First-principles data

Q: What does HSE give for the ($\mathrm{Zr_{Al}}$ + $\mathrm{Hf_{Al}}$) complex in w-aluminum nitride (charge -1, spin 1/2, about Cs symmetry, nucleus: N with 3 Al at 1.87 to 1.88 Å, 1 Hf at 2.14 Å and 1 Zr at 2.67 Å, 2.67 Å from the atom with the most spin)?
A: The ¹⁴N HFC principal value A$_{ii}$ (lowest in magnitude) is -0.44 MHz, the nitrogen-14 hyperfine interaction tensor eigenvalue with the middle absolute value is -1.07 MHz, the principal ¹⁴N hyperfine coupling constant of largest magnitude is 4.16 MHz and the core-polarization contribution to the ¹⁴N isotropic hyperfine coupling constant is -1.53 MHz.